Computed values

Crystal, Symmetry, Functional, Remark, Result
Hf5O36SbSr24, P-3, r²SCAN0, the magnetic order is undecided, magnetization M 0.02 μB/atom
Nb6IrAu, Pm-3, r2SCAN, -, H adsorption energy (r2SCAN) -0.901 eV
Ga4HgSb4Te(11-20), R3m, the study of adsorption in HSE06+D4 (starting from r²SCAN's structures), -, E_ads of CO (HSE06+D4) -0.45 eV
BeP2Sn, I-42d, an optimally tuned hybrid with spin-orbit coupling, -, calculated electronic band gap 1.63 eV